Computed values

| crystal | symmetry | theory | theoretical bandgap energy [eV] |
|---|---|---|---|
| orthorhombic Mg4SnTe5 | Immm, #71 | HSE06 | 0.20 |